At the r²SCAN+rVV10 level, Na2O7P2Pd (space group P-1) shows a density of 3.23 g/cm³, an energy above competing phases of 74 meV/atom and a cohesive energy of 4.88 eV/atom.

At the DFT-r2SCAN level, HfTe3 (space group C2/m) shows a width of the hyperbolic range of photon energy of 0.25 eV, a chroma C* of 9, a lightness L* of 67, a redness a* of 1, a yellowness b* of 9 and a least plasma energy over polarisations of 1.06 eV.

According to DFT-r2SCAN, K4LiO10Ta3 (space group P63mc) has a density of 4.99 g/cm³, an energy above competing phases of 69 meV/atom and a cohesive energy of 5.87 eV/atom.

According to DFT-r2SCAN, Pt3Ga4Ge2 (space group I4/mmm) has a calculated band gap of 0.00 eV.